Simulation summary

With rev-vdW-DF2, we obtain for In$_{3}$BN$_{4}$ (space group P-43m, No. 215) a near-Fermi-level density of states (DOS, window half-width ≈ 0.2 eV) of 0.052 states/eV per atom, a VRH shear modulus G of 75.21 GPa, an isotropic Young's modulus in the Voigt–Reuss–Hill (VRH) scheme of 194.9 GPa, an elastic modulus C$_{11}$ of 228.8 GPa, an elastic modulus C$_{12}$ of 124.1 GPa and an elastic modulus C$_{44}$ of 95.87 GPa. Calculations on TiSnTe (space group P4/nmm, No. 129) with AM05 yield a near-Fermi-level density of states (DOS, window half-width ≈ 0.2 eV) of 0.399 states/eV per atom. With MS2, we obtain for NbNi4 (space group I4/m) a near-Fermi-level density of states (DOS, window half-width ≈ 0.2 eV) of 1.171 states/eV per atom. Calculations on TaCu$_{3}$ (space group Pm-3m, No. 221) with DFT-PBEsol yield a near-Fermi-level density of states (DOS, window half-width ≈ 0.2 eV) of 1.489 states/eV per atom and an avg. Fermi velocity v$_{F}$ of 2.414 10⁵ m/s. With DFT (LDA), we obtain for PtPd6Cu (space group Fm-3m) a near-Fermi-level density of states (DOS, window half-width ≈ 0.2 eV) of 1.513 states/eV per atom. With r2SCAN+rVV10, we obtain for Fe2Co (space group I4/mmm) (at 8 GPa) a near-Fermi-level density of states (DOS, window half-width ≈ 0.2 eV) of 0.374 states/eV per atom, an avg. Fermi velocity v$_{F}$ of 5.762 10⁵ m/s, a spin polarization P close to the Fermi level of -26.53 % and a maximum spin magnetic moment on a single atom of 2.882 μB. With DFT-HSE06, we obtain for ZrAlSe (space group P4/nmm) a near-Fermi-level density of states (DOS, window half-width ≈ 0.2 eV) of 0.279 states/eV per atom. Calculations on YTiNbIr$_{2}$ (space group I-4m2, No. 119) with DFT-PBEsol yield a near-Fermi-level density of states (DOS, window half-width ≈ 0.2 eV) of 0.668 states/eV per atom, a VRH shear modulus G of 50.73 GPa, an isotropic Young's modulus in the Voigt–Reuss–Hill (VRH) scheme of 138.4 GPa, an elastic modulus C$_{11}$ of 239.9 GPa, an elastic modulus C$_{12}$ of 123.1 GPa and an elastic modulus C$_{13}$ of 138.8 GPa.